Computed values

Compound  Case  Method  Remark  Result
amorphous mixed oxide of indium, gallium and zinc in the atomic proportions 10:1:1  O atom (of those within 4 Å) whose 1s level changes most at an O vacancy holding two H (charge 0)  LAK on r2SCAN geometries  such values missed their lab check; a learned potential made the glass; some sites include a lasting rearrangement of the glass  mean abs(C_Q) of ¹⁷O over 7 sites 3.04 MHz; ¹⁷O C_Q magnitude (min of 7 sites) 1.64 MHz; max abs(C_Q) of ¹⁷O over 7 sites 5.78 MHz; SD (1σ) of abs(C_Q) for ¹⁷O over 7 sites 1.60 MHz
non-crystalline Ga-Zn oxide of metal composition Ga:Zn = 1:2  hydroxyl's O at interstitial H (charge -1; with two electrons trapped on metals)  r2SCAN  such values missed their lab check; a learned potential made the glass; some sites may ionize in a larger cell; some sites aren't minima in HSE06; most sites include a lasting rearrangement of the glass; most sites are probably less stable than at charge +1  mean abs(C_Q) of ¹⁷O over 32 sites 5.71 MHz; ¹⁷O C_Q magnitude (min of 32 sites) 2.73 MHz; max abs(C_Q) of ¹⁷O over 32 sites 7.18 MHz; SD (1σ) of abs(C_Q) for ¹⁷O over 32 sites 1.24 MHz; mean magnitude of the nuclear quadrupole coupling constant C_Q of ¹⁷O over the 3 sites bonded to 2 Ga 6.44 MHz; ¹⁷O C_Q magnitude (mean of the 5 sites with 1 Ga and 1 Zn neighbors) 6.27 MHz